Computed values

Calculations on ordered Hf1.5Zr0.5NbAl (Pmmm, #47) with r2SCAN yield an energy of formation of -0.23 eV per atom.
With QSGW, we obtain for Ca3SnTe4 (R-3m) a calculated band gap of 2.35 eV.
With r2SCAN, we obtain for V3B4 (Immm, #71) a plasma energy in r2SCAN of 4.97 eV, a resistivity at 300 K of a square wire 8 nm wide in r2SCAN of 18.4 μΩ cm, a phonon-limited resistivity at 77 K by Ziman's formula in r2SCAN of 0.37 μΩ cm, a Drude lifetime of the electrons at 300 K in r2SCAN of 19.5 fs, a rise of the phonon-limited resistivity with temperature at 300 K of 0.493 % per K and a ratio of the highest to the lowest resistivity by direction in r2SCAN of 1.31.
Calculations on PtPo7O16 (C2, #5) with r2SCAN yield an energy of formation of -1.01 eV per atom.
Calculations on ZnGa5Ge2N8 (P-42m, #111) with r2SCAN yield a density of 6.03 g/cm³, an energy above competing phases of 114 meV/atom, a cohesive energy of 4.26 eV/atom and a states at Fermi level of 0.12 per eV per atom.
Calculations on Pb7Sb2F20 (C2/m, #12) with r2SCAN+rVV10 (remark: without LO-TO splitting) yield a top optical phonon of 540 cm⁻¹.
Calculations on MnFeTi2O6 (R3, #146) (wavelength: 193) with HSE06 with independent particles, at long wavelengths yield a long-wave refractive index by independent particles on HSE06's bands of 2.23 and a long-wave birefringence by independent particles on HSE06's bands of 0.112.
With phonons alone in r2SCAN, at 300 K, we obtain for Mg2AlB4O (R-3m, #166) (spin-orbit: if heavy) a phonon-limited resistivity at 300 K in r2SCAN, with any correction for spin-orbit coupling of 5.17 μΩ cm and a mean free path of electrons at 300 K in r2SCAN, with any correction for spin-orbit coupling of 75.5 nm.